Q: What does r2SCAN give for Li2PdCl4 (space group C2/m)?
A: The optical dielectric constant is 3.49, the frequency of the softest optical mode at the Brillouin-zone center is -134 cm⁻¹ and the maximum phonon frequency ω_max at Γ (with NAC) is 373 cm⁻¹.

Task: estimate the r2SCAN result for Ga4GeSiS2 (space group I-4).
Answer: optical dielectric constant 10.64, frequency of the softest optical mode at the Brillouin-zone center 82 cm⁻¹ and maximum phonon frequency ω_max at Γ (with NAC) 402 cm⁻¹